Computed values

According to MACE-MPA-0 (machine-learned potential), Ni2OS (P3m1) has an elastic stiffness constant C44 of 25.74 GPa, a Hill-averaged Poisson ratio of 0.277, a polycrystalline P-wave velocity of 4.866 km/s, a transverse wave speed cT in a polycrystalline solid of 2.701 km/s and a Debye temperature derived from elastic moduli of 358.6 K.

At the Tersoff (force field) level, SiGe (R-3m) shows an elastic stiffness constant C44 of 48.97 GPa.

According to PBE, HgCd3S3Se (P3m1) has an elastic stiffness constant C44 of 13.44 GPa, a Hill-averaged Poisson ratio of 0.358, a polycrystalline P-wave velocity of 3.627 km/s, a transverse wave speed cT in a polycrystalline solid of 1.706 km/s and a Debye temperature derived from elastic moduli of 190.0 K.

At the MACE-MPA-0 (machine-learned potential) level, Fe2Ni5 (R-3m) shows an elastic stiffness constant C44 of 68.44 GPa, a Hill-averaged Poisson ratio of 0.319, a polycrystalline P-wave velocity of 5.874 km/s, a transverse wave speed cT in a polycrystalline solid of 3.027 km/s and a Debye temperature derived from elastic moduli of 449.4 K.

At the PET-OMat-S (machine-learned potential) level, Al2Ta5C3 (R-3m) shows an elastic stiffness constant C44 of 149.9 GPa.

At the PET-MAD-S 1.6 (machine-learned potential) level, YLiS2 (R-3m) shows an elastic stiffness constant C44 of 22.12 GPa, a Hill-averaged Poisson ratio of 0.238, a polycrystalline P-wave velocity of 5.348 km/s, a transverse wave speed cT in a polycrystalline solid of 3.135 km/s and a Debye temperature derived from elastic moduli of 378.6 K.

According to PET-OMat-S+D3(BJ) (machine-learned potential), InS (P-6m2) has an elastic stiffness constant C44 of 11.49 GPa and a Hill-averaged Poisson ratio of 0.249.

According to PET-OMat-S (machine-learned potential), NbNiCo2 (P4/mmm) has an elastic stiffness constant C44 of 136.9 GPa, a Hill-averaged Poisson ratio of 0.273, a polycrystalline P-wave velocity of 6.174 km/s, a transverse wave speed cT in a polycrystalline solid of 3.450 km/s and a Debye temperature derived from elastic moduli of 496.8 K.